r²SCAN run on O interstitial near the m-HfO2(001)/a-SiO2 interface, depth of 5.5 Å in amorphous SiO2 from interface 1, 1 O neighbor(s) in charge state +2, 2 Si neighbor(s) in charge state -2 (remark: one site in one model; includes a wider rearrangement of the stack; the defect moves or rebonds away from this site; not converged with the cell's size; its depth differs with its charge; the same calculation in HSE06 missed its lab check) finished: E(+2/-2) − E_v, m-HfO2 = 1.24 eV